| Compound | Symmetry | Theory | Long-wavelength limit of the optical refractive index n_∞ | High-frequency relative permittivity | Index of refraction at 589 nm | Long-wavelength Δn | Birefringence at a wavelength of 589 nm | ν_d |
|---|---|---|---|---|---|---|---|---|
| monoclinic CsYTiS4 | P21/m | r2SCAN+rVV10 shifted to the HSE06 gap | 2.26 | 5.11 | 2.40 | 0.103 | 0.141 | 11 |